Calculated properties

HSE06 hybrid DFT run on Ba2HgS3 [Pnma] finished: computed band gap = 2.32 eV
HSE06 hybrid DFT run on Cs2WO2Cl4 [Imm2] finished: computed band gap = 4.17 eV
r2SCAN meta-GGA run on MgSc6O3N4 [R3] finished: computed band gap = 0.00 eV
r²SCANh run on rhombohedral PbNb2O6 [R3m] finished: computed band gap = 3.93 eV
r2SCAN meta-GGA run on CaLa2O4 [I-42d] finished: computed band gap = 4.28 eV
r2SCAN meta-GGA run on ScIrTe3 [Pca21] finished: computed band gap = 0.00 eV
HSE06 hybrid DFT run on Ca2Ge3O8 [R-3m] finished: computed band gap = 4.58 eV
HSE06 hybrid DFT run on BN [Pm] finished: computed band gap = 2.11 eV [experimental value: BN (hexagonal, P63/mmc): band gap 6.4 eV (approximate)]
HSEsol run on SrCN2 [Pnnm] finished: computed band gap = 5.16 eV
r2SCAN meta-GGA run on HfB2O5 [I41/amd] finished: computed band gap = 5.32 eV
r²SCAN+rVV10 run on Sb2TeSe2 [R-3m] finished: computed band gap = 0.51 eV
r²SCAN+rVV10 run on Rb2BaGeTe4 [P212121] finished: computed band gap = 1.42 eV